| Crystal | Case | Theory | Remark | Kinetic energy of the reflected Ar [eV] | Share of its energy that the reflected Ar keeps [%] |
|---|---|---|---|---|---|
| α-cristobalite SiO$_{2}$(101) with 2.4 OSiMe3 and 2.4 OH per nm² | one impact of a neutral 25 eV Ar atom, incident along the normal, on a line that passes 1.79 Å from H 0.4 Å above the top and 1.19 Å from H 0.1 Å below the top, slab at 0 K | r²SCAN molecular dynamics | not checked against measurements; the total energy wasn't well conserved; one trajectory, not a mean | 1.12 | 4.5 |